Calculated properties

Boltzmann equation in r²SCAN+rVV10 gives ordered In0.875Ga0.125As (space group #216) an anisotropy factor κ_lat(max)/κ_lat(min) at T = 300 K from the BTE with the r2SCAN meta-GGA of 1.00, a κ_lat along the lowest-conductivity axis (T = 300 K, BTE, r²SCAN) of 17.34 W/(m K), a mean phonon Γ/ω at 300 K (r2SCAN BTE) of 0.97 % and an average lattice thermal conductivity at 300 K from the Boltzmann transport equation with r2SCAN of 17.34 W/(m K). Boltzmann equation in r²SCAN+rVV10 predicts that Y5AuTe4 (space group #87) (remark: without scattering by electrons; metallic, and in good metals electrons carry most of the heat; the lattice part leaves out scattering by electrons, so may be too high) has an anisotropy factor κ_lat(max)/κ_lat(min) at T = 300 K from the BTE with the r2SCAN meta-GGA of 1.75, a κ_lat along the lowest-conductivity axis (T = 300 K, BTE, r²SCAN) of 7.84 W/(m K) and a mean phonon thermal conductivity κph at 300 K calculated using r2SCAN with van der Waals corrections of 9.81 W/(m K). Boltzmann equation in r²SCAN gives Mg2ScCr3Se8 (space group #166) (remark: without scattering by spins) an anisotropy factor κ_lat(max)/κ_lat(min) at T = 300 K from the BTE with the r2SCAN meta-GGA of 1.07, a κ_lat along the lowest-conductivity axis (T = 300 K, BTE, r²SCAN) of 9.12 W/(m K) and a r²SCAN-calculated mean κph at 300 K of 9.33 W/(m K). Boltzmann equation in r²SCAN predicts that double perovskite LiLa2OsO6 (remark: without scattering by spins) has an anisotropy factor κ_lat(max)/κ_lat(min) at T = 300 K from the BTE with the r2SCAN meta-GGA of 1.67, a κ_lat along the lowest-conductivity axis (T = 300 K, BTE, r²SCAN) of 2.40 W/(m K) and a r²SCAN-calculated mean κph at 300 K of 3.27 W/(m K). Boltzmann equation in r²SCAN+rVV10 predicts that YInTe2 (space group #166) (remark: without scattering by electrons) has an anisotropy factor κ_lat(max)/κ_lat(min) at T = 300 K from the BTE with the r2SCAN meta-GGA of 1.33, a κ_lat along the lowest-conductivity axis (T = 300 K, BTE, r²SCAN) of 1.12 W/(m K) and a mean phonon thermal conductivity κph at 300 K calculated using r2SCAN with van der Waals corrections of 1.37 W/(m K). Boltzmann equation in r²SCAN gives ZrCuSiAs-type LaZnAsO (space group #129) an anisotropy factor κ_lat(max)/κ_lat(min) at T = 300 K from the BTE with the r2SCAN meta-GGA of 2.43, a κ_lat along the lowest-conductivity axis (T = 300 K, BTE, r²SCAN) of 3.16 W/(m K), a r2SCAN average phonon linewidth-to-frequency ratio at 300 K of 2.0 % and an average lattice thermal conductivity at 300 K from the Boltzmann transport equation with r2SCAN of 6.17 W/(m K). Boltzmann equation in r²SCAN predicts that Zr3PtC (space group #63) (remark: without scattering by electrons; metallic, and in good metals electrons carry most of the heat; the lattice part leaves out scattering by electrons, so may be too high) has an anisotropy factor κ_lat(max)/κ_lat(min) at T = 300 K from the BTE with the r2SCAN meta-GGA of 1.63, a κ_lat along the lowest-conductivity axis (T = 300 K, BTE, r²SCAN) of 4.25 W/(m K) and a r²SCAN-calculated mean κph at 300 K of 5.6 W/(m K). Boltzmann equation in r²SCAN+rVV10 gives Cu2SiTe3 (space group #9) an anisotropy factor κ_lat(max)/κ_lat(min) at T = 300 K from the BTE with the r2SCAN meta-GGA of 1.07, a κ_lat along the lowest-conductivity axis (T = 300 K, BTE, r²SCAN) of 6.78 W/(m K), a mean phonon Γ/ω at 300 K (r2SCAN BTE) of 1.22 % and an average lattice thermal conductivity at 300 K from the Boltzmann transport equation with r2SCAN of 6.99 W/(m K).